substitutional Al on the Ni site of the Σ9(221)[1-10] symmetric tilt grain boundary in CsCl-type NiAl, 1.35 solute atoms per nm² by r²SCAN (remark: not checked against measurements; a lower structure may exist) => segregation energy at the most favourable site relative to the corresponding bulk NiAl site, negative if bound -1.22 eV